Simulation summary

ωB97X-D3(BJ) gives gaseous SiMe2(OH)2⁺ (doublet, cation of: dihydroxydimethylsilane) a ZPE of 2.725 eV.

CCSD(T)//ωB97X-D3(BJ) gives electron-impact cracking of Hf(NH₂)₂ gas to Hf(NH₂)⁺ + NH₂ + 2e⁻ (remark: not checked against measurements; the spin-orbit correction may lower a closed shell slightly too much) a 0 K thermochemical threshold energy of 10.79 eV.

PBE0-D3(BJ)//ωB97X-D3(BJ) predicts that the gas-phase dissociation RuS2 → RuS + S (remark: not checked against measurements; a ground state's spin is unsure) has a 0 K bond dissociation energy of 3.54 eV.

PBEsol on r²SCAN geometries gives Cu at an Ta site in a-Ta₃₉Al₁₄N₄₇ (average over sites) (remark: not checked against measurements; a learned potential made the glass) a site-substitution energy against elemental bulk Cu and Ta of 2.04 eV.

HSE06 ΔSCF on r²SCAN+rVV10 geometries gives an N atom (in C6H19AlN3; bonded to H, 2 C and Al) of reacted Al(NMe2)3 (turned into C6H19AlN3 (with H from the slab, on Si)) on Si(100)-(2×1), with one H on each dimer atom (coverage 0.85 per nm²) (remark: its lab check passed, but had no case like this; other products may be lower) a N 1s BE (vs. E_vac of the adsorbate-free surface, one-point calibration to experiment) of 405.58 eV.

DFT-r2SCAN gives Ta (space group Im-3m) (in biaxial tension in (100), equal strains in the plane, free along its normal) a ΔV/V_0 at 15% biaxial strain of 14.6 %, a ΔV/V_0 at 15.2% biaxial strain of 14.8 %, a ΔV/V_0 at 15.5% biaxial strain of 14.9 %, a ΔV/V_0 at 15.8% biaxial strain of 14.8 % and a ΔV/V_0 at 16% biaxial strain of 14.0 %.

rev-vdW-DF2//r²SCAN+rVV10 predicts that the reaction BuSH → SBu* + H* (by S-H scission, on the surface's metal atoms; BuSH = butanethiol) on Ru(0001), with a quarter layer of O in hcp hollows (2×2) (1.01 nm² cell) (remark: not checked against measurements) has an E(adsorbed products) − E(separated reactants), with the surface annealed of -2.22 eV.

rev-vdW-DF2//r²SCAN+rVV10 predicts that the reaction Mo(CO)6 → Mo(CO)5* + CO* at a full inhibitor layer of trimethoxy(phenyl)silane (bound by SiPh(OMe)3 → SiC9H13O3* + ½ H2; 1.3 per nm²), less one molecule per cell, on bare Mo(110) slab (1.54 nm² supercell) (remark: not checked against measurements; from a constrained structure, not a true saddle) has a transition-state energy relative to the separated reactants of -4.90 eV and a ΔE_TS = E_TS(with inhibitor) − E_TS(without inhibitor), best site on each surface of -0.28 eV.

PBEsol ΔSCF on r²SCAN+rVV10 geometries gives an F atom (in a molecule with no bond to the surface; bonded to C; one of 6 alike) of intact adsorbed hexafluoroacetylacetone (enol) on am-SiO₂ with a surface concentration of 4.1 Si-CH₃ moieties per nm² (areal coverage of 0.69 per square nanometer) (remark: its lab check passed, but had no case like this; one small patch, and a learned potential made the glass; at best metastable, as a reacted form is lower) a F 1s BE (vs. E_vac of the adsorbate-free surface, one-point calibration to experiment) of 693.27 eV.

DFT-r2SCAN gives Ca solute atom at an Zn lattice site near the I1 SF on (0001) of zinc oxide (ZnO) (space group No. 186) (charge state 0) a net atomic charge of Ca from Bader analysis, site nearest the fault plane of 1.54 e, a nearest-neighbour distance of Ca at the site closest to the fault plane of 2.184 Å, a Q_Bader(Ca), far from the fault of 1.54 e, a shortest bond length of Ca in the bulk-like region away from the fault of 2.183 Å and a relaxation volume Ω_rel in the bulk-like region distant from the fault of 8.7 Å^3.

DFT-r2SCAN gives Cu_Ni at the Σ3 (111)[11̄0] STGB in CsCl-type NiAl (solute replacing Ni at 2.6 Å from the GB plane, coverage of 1 atom per 0.57 nm²) (remark: not checked against measurements) a segregation energy from substitutional solution in the NiAl bulk (negative when the solute is bound) of -0.02 eV.

DFT-HSE06 gives ordinary Ga–O bond in the vicinity of the interface of amorphous Al₂O₃ on amorphous InGaZnO₄ (2.3 Å into the amorphous InGaZnO4 from interface 1, total charge 0, reaction: among the atoms of Ga-O + H2, a step that breaks Ga-O, In-O, In-O, In-O, Zn-O, Zn-O, Zn-O, O-Al and H-H and forms In-O, In-O, Zn-O, Zn-H, Zn-O, O-H and O-Al) (remark: one path at one site in one model; a more direct path may be much lower; may include a change elsewhere in the stack; not checked against measurements) an activation energy of the forward reaction of 0.98 eV and a reverse barrier of 0.45 eV.

B2GP-PLYP-D3(BJ)//ωB97X-D3(BJ) predicts that dissociative electron attachment to gas-phase MoF₂Cl₄ yielding Cl⁻ and MoF₂Cl₃ (remark: not checked against measurements) has a 0 K thermochemical threshold energy of -1.79 eV.

harmonic transition-state theory on rev-vdW-DF2 predicts that the H-transfer step from adsorbed CH₃NC(CH₃)NCH to the Ni(111) surface, CH₃NC(CH₃)NCH* → CH₃NC(CH₃)NC* + H* (remark: this method missed its lab check on barriers) has a lg(k_fwd/s⁻¹) at 200 °C of 9.2, a lg(k_fwd/s⁻¹) at 300 °C of 9.9, a lg(k_fwd/s⁻¹) at 400 °C of 10.4 and a log10 of the site-normalized backward rate constant in s⁻¹ at unit coverages, 300 °C of 5.8.

DFT-r2SCAN predicts that a Si dangling bond (backed by three Si) with added H near the interface of SiO2 on Si(001) (0.8 Å into the Si from interface 2) (remark: one site in one model; a lower structure may be missing; the same calculation in HSE06 missed its lab check) has a defect passivation energy with chemical potentials set by H₂ molecules (Fermi energy at Si midgap, negative if exothermic) of -1.09 eV.

DD-RSH-CAM predicts that Cr on the Mg site in rocksalt MgO (remark: less sure for a partly filled d or f shell; the host's gap may be too wide; this method missed its lab check) has a transition level ε(2+/+) measured from the VBM of 1.05 eV, a transition level ε(2+/+) measured down from the CBM of 7.48 eV, a transition level ε(+/0) measured from the VBM of 5.56 eV, a transition level ε(+/0) measured down from the CBM of 2.96 eV, a transition level ε(0/-) measured from the VBM of 8.21 eV and a transition level ε(0/-) measured down from the CBM of 0.32 eV.

scalar-relativistic LDA predicts that a free pair of neutral strontium and mercury atoms (lowest-lying state found, measured from the free-atom dissociation limit) (remark: not checked against measurements) has an interaction energy ΔE_int at 2.4 Å of 1.658 eV, an interaction energy ΔE_int at 2.6 Å of 0.693 eV, an interaction energy ΔE_int at 2.8 Å of 0.173 eV, an interaction energy ΔE_int at 3 Å of -0.094 eV, an interaction energy ΔE_int at 3.25 Å of -0.234 eV and an interaction energy ΔE_int at 3.5 Å of -0.266 eV.

PBEsol + a wind-force scattering model predicts that the exchange of a solute Hf atom with a neighboring Rh vacancy in Rh (space group No. 225) (jump distance 2.69 Å, fractional displacement (0, 0.5, 0.5)) (remark: the same calculation in r2SCAN missed its lab check; its sign is often wrong in transition metals) has an electron-wind parameter K = ρZ_wind for I ∥ jump vector, counted negative when the wind drives the atom along the electron flow of 68 micro-ohm cm.

ωB97X-D3(BJ) predicts that gaseous TaH⁻ (quartet, anion of: tantalum monohydride) has a ZPE of 0.089 eV and a vibrational wavenumber in the harmonic approximation of 1430 1/cm.

HSE06 ΔSCF gives a Si atom (bonded to 1 O at 1.68 Å and 3 Si at 2.33 to 2.44 Å; 0.8 Å into the Si0.5Ge0.5 from the interface) in a stack of SiO₂ film on a relaxed Si₀.₅Ge₀.₅(001) substrate (remark: atoms' shifts narrowly missed their lab check; one small model of the interface; the alloy is an ordered stand-in; the frozen core made Si's shifts 12% too large in test molecules) a silicon 2p binding energy minus its average over the interior of the Si₀.₅Ge₀.₅ of 0.71 eV.

DFT-r2SCAN gives an O atom (bonded to 1 In and 2 Ga; 3.28 Å from the defect) at an O vacancy holding one H (charge -1; as H on metal; the missing O was bonded to 1 In and 2 Ga; nearest metals In at 1.5 Å, Ga at 1.7 Å, Ga at 2.7 Å, Ga at 3.5 Å and In at 3.7 Å) in amorphous oxide of In and Ga in the atomic ratio 1:1 (remark: such values missed their lab check; a learned potential made the glass; metals trap two of the electrons, and in HSE06 such forms are almost never as stable as charge +1) a ¹⁷O QCC (C_Q) of 5.15 MHz and an asymmetry parameter of the nuclear quadrupole interaction of 0.73.

r²SCAN+rVV10//rev-vdW-DF2 predicts that Ti(NH₂)(HI)I₂* dissociation into Ti(NH₂)I₂* and HI* on the N/Ti-terminated TiN(100) surface (remark: this method puts whole depositions too far uphill; a bond is so stretched that an adsorbate may be little more than its pieces) has a ΔE_r (each adsorbed species calculated separately) of 0.18 eV.

collision-limit rate theory on CCSD(T)//ωB97X-D3(BJ) gives the gas-phase ligand exchange CuI + SiH3N(CH3)2 → Cu(N(CH3)2) + SiH3I (remark: not checked against measurements; no saddle was found, and the real rate may be far lower; the pair may be trapped as a complex) an upper bound on log10 k_HPL at 100 °C (k in cm³/molecule/s) of -30.9, an upper bound on log10 k_HPL at 200 °C (k in cm³/molecule/s) of -26.2, an upper bound on log10 k_HPL at 300 °C (k in cm³/molecule/s) of -23.2 and an upper bound on log10 k_HPL at 400 °C (k in cm³/molecule/s) of -21.1.

r²SCAN on HSE06 geometries gives Cl on the C site next to a vacancy on the Si sublattice in 4H-SiC (4H polytype, charge +1, spin 1, on the hexagonal site of Si and the quasi-cubic site of C, about Cs symmetry, nucleus: C with 3 Si at 1.83 to 1.84 Å, with the most spin, mean of 2 alike) (remark: in a test radical the isotropic part was over 25% off the all-electron value) an isotropic ¹³C hyperfine coupling constant of 76.1 MHz and a ¹³C anisotropic hyperfine parameter b (A∥ = a + 2b) of 25.4 MHz.